Simulation summary

Task: estimate the r2SCAN+rVV10 result for Lu-substituted polar orthorhombic HfO2 with Lu on 6.25% of cation sites and 1.56% of the O sites vacant to compensate it (εxx = εyy = -2% referred to the polar phase's (111) plane, this phase's own lowest-energy orientation, one SQS realization, Hf30Lu2O63).
Answer: average Bader charge per Lu atom 2.20 e, average Bader charge per Hf atom 2.72 e and average Bader charge per O atom -1.37 e